DFT results

Crystal & Space group & Case & Method & Remark & Result \\
\hline
Ga₂Ti & I4₁/amd, No. 141 & (001) surface, t_film = 18.1 Å & PBEsol & - & density of states within about 0.2 eV of the Fermi level 0.401 states/eV per atom \\
PtCo₄Ir₂ & Imm2, No. 44 & (100) surface, t_film = 5.2 Å & LDA & - & density of states within about 0.2 eV of the Fermi level 1.534 states/eV per atom; spin polarisation near the Fermi level -21.46 %; largest spin moment on one atom 1.825 μB \\
AuY₅Te₄ & - & (001) surface slab, approximately 9 Å thick, indexed in the ordered unit cell, with Sc on the outermost Y sites & PBEsol & - & density of states within about 0.2 eV of the Fermi level 0.807 states/eV per atom \\
Sc3CoAg2 & Cmmm & (010) surface, 6.8 Å film & PBEsol & doubtful & density of states within about 0.2 eV of the Fermi level 0.757 states/eV per atom \\
ZnZrHfMg & P4mm, No. 99 & (110) surface, t_film = 10.9 Å & r²SCAN & - & density of states within about 0.2 eV of the Fermi level 0.861 states/eV per atom \\
SnCuAg₂Te₄ & I-42m, No. 121 & (100) surface, t_film = 9.2 Å & HSE06 & - & density of states within about 0.2 eV of the Fermi level 0.306 states/eV per atom \\
AlPdCaSi₂ & I-4m2, No. 119 & - & PBEsol & - & density of states within about 0.2 eV of the Fermi level 0.218 states/eV per atom; shear modulus (Hill average) 55.98 GPa; Young's modulus (Hill average) 142.1 GPa; elastic constant C11 165.8 GPa; elastic constant C12 51.45 GPa; elastic constant C13 71.23 GPa \\
RuMoHf₂ & P4/mmm, No. 123 & (110) surface, t_film = 4.6 Å & r2SCAN+SOC & - & density of states within about 0.2 eV of the Fermi level 1.036 states/eV per atom \\
Ta₄CN₃ & P-6m2, No. 187 & - & LDA & - & density of states within about 0.2 eV of the Fermi level 0.347 states/eV per atom \\
Zn₂Ni₆Pt & C2/m, No. 12 & (100) surface, t_film = 3.8 Å & PBEsol & - & density of states within about 0.2 eV of the Fermi level 1.451 states/eV per atom; spin polarisation near the Fermi level -62.86 %; largest spin moment on one atom 0.723 μB \\
orthorhombic WP & - & (010) surface, t_film = 9.7 Å & PBEsol & - & density of states within about 0.2 eV of the Fermi level 0.546 states/eV per atom \\
Al₃Ga₂IrSc₃ & - & (10-10) surface slab, approximately 12 Å thick, indexed in the ordered unit cell, with In on the outermost Ga sites & PBEsol & - & density of states within about 0.2 eV of the Fermi level 0.760 states/eV per atom \\
FeRuLaP₂ & I-4m2, No. 119 & - & r²SCAN & - & density of states within about 0.2 eV of the Fermi level 0.627 states/eV per atom \\
Ga₂Zr₂Hf & P4/mbm, No. 127 & (101) surface, t_film = 11.5 Å & optB88-vdW & - & density of states within about 0.2 eV of the Fermi level 1.040 states/eV per atom \\
InZr₃C & C2/m, No. 12 & - & HSE06 & - & density of states within about 0.2 eV of the Fermi level 0.308 states/eV per atom \\
Pd₂AsTe & - & (11-20) surface slab, film thickness ~8 Å & r²SCAN & - & density of states within about 0.2 eV of the Fermi level 0.437 states/eV per atom \\